FrCsAu6Se4 (C2/m) | r2SCAN meta-GGA | mean bond length at the Fr site for 18-fold coordination 4.081 angstrom | mean bond length at the Cs site for 18-fold coordination 4.071 angstrom